Simulation summary

| compound | space group | method | remark | result |
|---|---|---|---|---|
| BeSnAsP | I212121 | r²SCAN | signs depend on the cell's orientation | piezoelectric charge coefficient d14 1.2 pC/N; piezoelectric charge coefficient d25 1.0 pC/N; piezoelectric charge coefficient d36 0.8 pC/N |
| HgZnS2 | Pmn21 | r²SCAN | signs depend on the cell's orientation | piezoelectric charge coefficient d15 15.8 pC/N; piezoelectric charge coefficient d24 13.3 pC/N; piezoelectric charge coefficient d31 4.7 pC/N; piezoelectric charge coefficient d32 2.6 pC/N; piezoelectric charge coefficient d33 -7.0 pC/N |